| Formula | System | Theory | Remark | Log10 of the equilibrium fractional coverage by the intact molecule, ignoring reactions (250 °C) |
|---|---|---|---|---|
| amorphous HfO2 with 6.7 OH per nm² | tetrakis(dimethylamido)hafnium adsorbed on a full inhibitor layer of benzotriazole (bound by benzotriazole + OH* → C6H4N3* + H2O; 4.2 per nm²), less one molecule per cell,, 1.19 nm² cell, gas at 10 Pa | transition-state theory on r²SCAN+rVV10 | not checked against measurements; one patch of a glass that a learned potential made; with estimated vibrations | -8.5 |